Computed values

1. H₃O⁺-assisted hydrolysis of Ge(OH)₃–OGe(OH)₃ (a cluster mimicking GeO₂) at the Ge–O bond in water, A-type (associative) path, +1 explicit H2O, 1 M etchant: r2SCAN-D4/SMD//B3LYP-D4 (remark: this method missed its lab check; with so few waters the barrier may be far off) overall free-energy barrier ΔG‡ (25 °C, largest climb from the reactants or any earlier minimum) 49.7 kJ mol⁻¹, log10 of the reaction rate per bond in 1/s from the Eyring equation at 25 °C with 1 M etchant 4.1
2. Rh Σ5 (001) twist GB (fcc) with Nb, A = 0.72 nm² per solute: RPBE (remark: the same calculation in r2SCAN missed its lab check) segregation energy at the most stable site, relative to a substitutional site in bulk Rh (negative = favorable segregation) -0.17 eV
3. amorphous-phase Ga₂O₃, Ga atom (bonded to 4 O; 3.55 Å from the defect) at an O vacancy holding two H (charge +2; as one H on metal and a hydroxyl; the missing O was bonded to 3 Ga; nearest metals Ga at 1.7 Å, Ga at 2.1 Å, Ga at 2.9 Å, Ga at 3.3 Å and Ga at 3.4 Å): r2SCAN meta-GGA (remark: such values missed their lab check; a learned potential made the glass) ⁷¹Ga quadrupolar coupling constant C_Q -14.4 MHz, EFG asymmetry parameter η 0.54
4. hydroxylated m-ZrO₂(1̄11) surface at a bridging OH coverage of 4.5 nm⁻², band of the Hf-Cl stretch of Cl bonded to Hf (one mode per cell) at the reacting site before the step O-H* + O-HfCl3* → (O)2HfCl2* + HCl (earlier: HfCl4 binds at O-H and loses Cl as HCl), simulation cell of 1.3 nm²: r2SCAN+rVV10 (remark: not checked against measurements; less sure, as it couples to atoms that were held) IR intensity per cell with the field normal to the surface 12 km/mol
5. rhombohedral LaAlO3 (R-3c), N on O's site, net spin 0 μB at charge +3 and 1 μB at charge +2, in a metastable form at charge +2: r2SCAN meta-GGA (remark: it has rearranged away from the named sites; one charge is never the lowest (negative U); one vibration describes it poorly; such values missed their lab check) effective phonon energy ħΩ in charge state +3, along the +3/+2 configuration coordinate 54 meV, effective phonon energy ħΩ in charge state +2, along the +3/+2 configuration coordinate 35 meV
6. InAl3As4 (P-43m), Sr on Al's site, an ordered alloy: DD-RSH-CAM (remark: this method missed its lab check on levels) zero-phonon line (ZPL) for electron capture at q = 0 1.70 eV, lattice relaxation energy for electron capture by the 0 charge state 0.19 eV, mean phonon energy E_ph for capture of an electron by the 0 charge state 26 meV, classical activation energy for non-radiative electron capture by a centre of charge 0 2.95 eV, luminescence band maximum for radiative capture of an electron by the defect with charge 0 1.51 eV, emission bandwidth at 300 K for electron capture by a center of charge 0 0.24 eV
7. Si vacancy with added 3 H near the interface of pseudomorphic Si0.75Ge0.25 on Si(001), 3.4 Å on the silicon side of interface no. 1: HSE06 hybrid DFT (remark: one site in one model) net spin moment of the cell at charge -1 0.00 μ_B
8. wurtzite AlN (P6₃mc), Be_{Al}-C_{N} associate, charge +1, spin 1/2, about Cs symmetry, nucleus: N with 1 C at 1.53 Å, 1 Be at 1.68 Å and 2 Al at 2.02 Å, 1.53 Å from the atom with the most spin: r2SCAN on HSE06 geometries (remark: this charge is never the stable one) quadrupolar coupling constant C_Q for nitrogen-14 4.33 MHz, spin-up minus spin-down electron count in the atom's Voronoi cell 0.116 electrons